Simulation summary

We ran HSE06 + spin-orbit coupling on holes in CaCl2-type platinic oxide and found that its Seebeck coefficient at 600 K (doping 1e+18 per cm³) is 819 μV/K, its Seebeck coefficient at 600 K (doping 1e+19 per cm³) is 621 μV/K, its Seebeck coefficient at 600 K (doping 1e+20 per cm³) is 423 μV/K and its Seebeck coefficient at 600 K (doping 1e+21 per cm³) is 230 μV/K.